[transition-state theory on optB88-vdW//r²SCAN+rVV10] methylated amorphous SiO2 (a model of SiOCH), with 2.8 Si-CH3 and 1.4 OH per nm², reaction CoCp(CO)2 → Co(C5H5)(CO)* + CO (CoCp(CO)2 = dicarbonyl(cyclopentadienyl)cobalt), 1.45 nm² cell, gas at 10 Pa (remark: r2SCAN+rVV10 missed its lab check on sticking probabilities; one patch of a glass that a learned potential made; the slab may have a lower form; with estimated vibrations): log k (base 10, k in s⁻¹) for the surface reaction from the adsorbed state at 250 °C = -5.3
[HSE06 on r²SCAN geometries] amorphous InGaZnO4 of low density (5.53 g/cm³), O atom (bonded to 1 Ga and 2 Zn; to 1 Ga and 3 Zn without the defect; 2.85 Å from the defect) at an O vacancy (charge 0; the missing O was bonded to 1 Ga and 3 Zn; nearest metals Zn at 1.7 Å, Ga at 1.8 Å, Zn at 2.2 Å, Zn at 3.3 Å and Zn at 3.5 Å) (remark: such values missed their lab check; a learned potential made the glass): nuclear quadrupole coupling constant C_Q of ¹⁷O = 4.51 MHz
[r²SCAN+rVV10] clean Ru(0001) surface, band of the torsion of CH3 bonded to N (mixed with the skeletal bend at N bonded to two C, Hf and Ru; rock of CH3 bonded to N; the higher in wavenumber of 2 such; one mode per cell) at the reacting site after the step Hf(NMe2)4 → Hf(NMe2)3* + NMe2*, 1.0 nm² cell (remark: the product may have lower forms): relative weight of the specified vibration in the band = 20 %
[transition-state theory on ωB97M-V//r²SCAN+rVV10] amorphous HfO2 surface with an OH density of 6.7 nm⁻², tetrakis(dimethylamido)hafnium adsorbed on a full inhibitor layer of methanethiol (bound by MeSH + OH* → CH3S* + H2O; 3.3 per nm²), 1.19 nm² cell, gas at 10 Pa (remark: not checked against measurements; one patch of a glass that a learned potential made; with estimated vibrations): log10 θ_eq of the intact molecule at 250 °C, neglecting reactions = -10.0
[r²SCAN+rVV10] otherwise H-covered Si(110), band of the bend of SiH bonded to three Si (6 modes per cell) at the reacting site before the step Cl* + H* → HCl(g) (at two bonded surface atoms (Si-Cl and Si-H)), 1.3 nm² cell: lower end of the band's harmonic frequency range = 611 1/cm, maximum harmonic wavenumber among the band's modes = 641 1/cm
[r²SCAN on r²SCAN+rVV10 geometries] bare (0001) surface of α-Al2O3, F atom (bonded to B, and to Al of the surface) of intact adsorbed BF3, coverage 0.73 per nm² (remark: partly dissociated, with a bond stretched by over 18%): ground-state QTAIM charge of F = -0.85 e, QTAIM charge of F in the presence of the core hole, including the hole's charge = -0.03 e, adsorbate's uptake of Bader electrons in response to core ionisation (overstates the charge transfer) = 0.14